Computed values

Q: What does rev-vdW-DF2 give for YRu2Cu3 [P6/mmm, no. 191] (remark: doubtful: it includes the strain energy of another functional's geometry)?
A: The formation energy is 0.01 eV per atom.